First-principles data

Crystal & Space group & Method & Result \\
\hline
VAlZnO$_4$ & Imma, no. 74 & r2SCAN+U & rms displacement at 298 K (Zn, a) 0.070 Å; rms displacement at 298 K (Zn, b) 0.070 Å; rms displacement at 298 K (Zn, c) 0.068 Å; rms displacement at 298 K (Al, a) 0.058 Å; rms displacement at 298 K (Al, b) 0.064 Å; rms displacement at 298 K (Al, c) 0.061 Å \\
MnMg$_2$N$_2$ & C2/m, no. 12 & r2SCAN & rms displacement at 298 K (N, a) 0.074 Å; rms displacement at 298 K (N, b) 0.072 Å; rms displacement at 298 K (N, c) 0.075 Å \\